DFT results

## ordered NiS₀.₅Se₀.₅ (P6̄m2, #187)
PBE results
lowest optical phonon at the zone centre (negative if imaginary): 90.98 cm⁻¹

## Mg3Zn2O5 (C2/m)
PBE results
lowest optical phonon at the zone centre (negative if imaginary): 120.6 cm⁻¹

## ordered PdGe₀.₅Si₀.₅ (Pmn2₁, #31)
SevenNet-l3i5 (machine-learned potential) results
lowest optical phonon at the zone centre (negative if imaginary): 62.12 cm⁻¹

## ordered Ta₀.₅Nb₀.₅N (P6̄m2, #187)
PBEsol results
lowest optical phonon at the zone centre (negative if imaginary): 150.2 cm⁻¹

## TiLuN₂ (P4/mmm, #123)
MACE-MPA-0 (machine-learned potential) results
lowest optical phonon at the zone centre (negative if imaginary): 157.8 cm⁻¹

## BiSnSbTe₄ (R3m, #160)
LDA results
lowest optical phonon at the zone centre (negative if imaginary): 35.90 cm⁻¹

## D019 SnMg₃
PET-OMat-S (machine-learned potential) results
lowest optical phonon at the zone centre (negative if imaginary): 74.99 cm⁻¹

## NiCuSrAs₂ (I4̄m2, #119)
PBEsol results
lowest optical phonon at the zone centre (negative if imaginary): 25.67 cm⁻¹

## RuPt4 (I4/mmm)
PET-MAD-S 1.6 (machine-learned potential) results
lowest optical phonon at the zone centre (negative if imaginary): 55.73 cm⁻¹

## In₂PBr (Pmn2₁, #31)
LDA results
lowest optical phonon at the zone centre (negative if imaginary): 30.35 cm⁻¹

## HgGeSe₂ (Pmn2₁, #31)
PBEsol results
lowest optical phonon at the zone centre (negative if imaginary): 30.55 cm⁻¹

## MnCrB₈ (C2/m, #12)
MACE-MPA-0 (machine-learned potential) results
lowest optical phonon at the zone centre (negative if imaginary): 195.2 cm⁻¹

## InKS₂ (I4̄2d, #122)
PBEsol results
lowest optical phonon at the zone centre (negative if imaginary): 58.82 cm⁻¹

## ordered Hf₀.₅Zr₀.₅Si (P2₁/m, #11)
MACE-MPA-0 (machine-learned potential) results
lowest optical phonon at the zone centre (negative if imaginary): 91.91 cm⁻¹

## Zn₂CuNi (Pmmm, #47)
PBEsol results
lowest optical phonon at the zone centre (negative if imaginary): 134.0 cm⁻¹

## PtSnTiSe₆ (Cm, #8)
PET-OMat-S+D3(BJ) (machine-learned potential) results
lowest optical phonon at the zone centre (negative if imaginary): 61.07 cm⁻¹

## Al₅In₂ (C2/m, #12)
RPBE results
lowest optical phonon at the zone centre (negative if imaginary): 17.03 cm⁻¹

## Na₂KCl₃ (Immm, #71)
r2SCAN+D3(BJ) results
lowest optical phonon at the zone centre (negative if imaginary): 77.28 cm⁻¹

## Sn₂NBr (Pmn2₁, #31)
PBE+D3(BJ) results
lowest optical phonon at the zone centre (negative if imaginary): 46.87 cm⁻¹

## MgSb₂ (P2₁/m, #11)
PET-OMat-S (machine-learned potential) results
lowest optical phonon at the zone centre (negative if imaginary): 44.99 cm⁻¹

## In₂CS (R3m, #160)
PBE results
lowest optical phonon at the zone centre (negative if imaginary): 66.94 cm⁻¹

## ordered Hg₀.₅Zn₀.₅Se₀.₅Te₀.₅ (R3m, #160)
Stillinger-Weber (force field) results
lowest optical phonon at the zone centre (negative if imaginary): 57.66 cm⁻¹

## GeBiSbTe₄ (R3m, #160)
LDA results
lowest optical phonon at the zone centre (negative if imaginary): 44.17 cm⁻¹

## La₂SSe₂ (P6̄m2, #187)
PET-MAD-S 1.6 (machine-learned potential) results
lowest optical phonon at the zone centre (negative if imaginary): -67.00 cm⁻¹